DFT results

Crystal & Space group & Case & Theory & Remark & Result & observed \\
\hline
triclinic Cs$_{2}$Tl$_{2}$Te$_{2}$Se & P$\bar{1}$ & - & r²SCAN & - & lattice parameter a 4.858 Å; lattice parameter b 8.501 Å; unit cell dimension c 8.679 Å; mass per unit volume 5.408 g/cm³; mean nearest-neighbor separation 3.092 Å; mean separation ⟨d⟩ between selenium and its 2 closest neighbors 2.747 Å & - \\
tetragonal Zn$_{2}$SiO$_{4}$ (zinc orthosilicate) & I$\bar{4}$2m & (101) facet, 4.0 Å thick layer & HSE12 & - & computed electronic band gap 5.02 eV & bulk Zn2SiO4 (willemite, R-3): band gap 5.4 eV \\
perovskite calcium ferrate(IV) & Pnma & (100) facet, 10.5 Å thick layer & mBEEF & - & work function Φ 6.01 eV & - \\
tetragonal MgTl$_{2}$SiSe$_{4}$(100) surface & I$\bar{4}$2m & 7.9 Å thick layer & AM05 & - & conduction band minimum below the vacuum level 4.75 eV & - \\
MgZnPt6 & Fm-3m & - & MS2 & - & average DOS within approximately ±0.4 eV of the Fermi level 0.718 states/eV per atom & - \\
orthorhombic RuNi$_{5}$Al$_{6}$(010) surface & Cmmm & 12.3 Å thick layer & DFT-LDA & - & work function Φ 4.81 eV & - \\
trigonal CaMg$_{5}$P$_{4}$ & P$\bar{3}$m1 & neutral missing P atom (v$_\text{P}$) (next to 3 Ca and 4 Mg), 40-atom cell, μ$_{i}$ = μ$_{i}$(pure element) & HSE & doubtful: it includes the strain energy of another functional's geometry & E$_{f}$ 4.05 eV & - \\
tetragonal CsK$_{2}$Br$_{3}$ & I4/mmm & - & GGA-PBEsol & - & polycrystalline shear modulus in the Voigt-Reuss-Hill approximation 6.72 GPa; E$_{VRH}$ 17.35 GPa; elastic stiffness coefficient c$_{11}$ 22.23 GPa; elastic stiffness coefficient c$_{12}$ 14.76 GPa; elastic stiffness coefficient c$_{13}$ 4.43 GPa; elastic stiffness coefficient c$_{33}$ 32.71 GPa & - \\
trigonal Co$_{2}$NiAl$_{3}$(11$\bar{2}$0) surface & P3m1 & 4.0 Å thick layer & GGA-PBEsol & - & work function Φ 4.27 eV & - \\
orthorhombic BeSiN2 & Pna21 & Ag substituting for Si, 1 in 8 & HSE & - & computed maximum gap around the Fermi energy 3.982 eV; computed energy separation between the highest filled and lowest empty states 1.655 eV; net magnetic moment of the simulation cell (spin only) 3 μB; max. atomic spin moment m$_{s}$ 0.516 μB & - \\
tetragonal CrPd$_{2}$Au & P4/mmm & Cu-on-Au substitution (Cu$_\text{Au}$), 1 out of 8 & r²SCAN & - & average DOS within approximately ±0.4 eV of the Fermi level 0.825 states/eV per atom; spin polarization near E$_{F}$ 58.91 %; net magnetic moment of the simulation cell (spin only) 29.18 μB; max. atomic spin moment m$_{s}$ 3.664 μB & - \\
Ir8Co & I4/mmm & (100) surface, 16.1 Å film & MACE-MPA-0 (machine-learned potential) & - & γ$_{surf}$ 2.92 J m⁻² & - \\